First-principles data

Mg-Ni-Ru-In compound MgNiRuIn (F-43m) by r²SCAN => reflectance (450 nm) 48 %, reflectance (550 nm) 53 %, reflectance (633 nm) 57 %, reflectance (650 nm) 57 %